* InGaSe2, Hg substituting for In in a sheet, 1 in 8: PBEsol+D3 (remark: doubtful: it includes the strain energy of another functional's geometry) substitutional energy 1.33 eV